| crystal | space group | method | calculated VBM–CBM gap [eV] |
|---|---|---|---|
| sodium bifluoride (NaHF$_{2}$) | R$\bar{3}$m | HSE | 9.22 |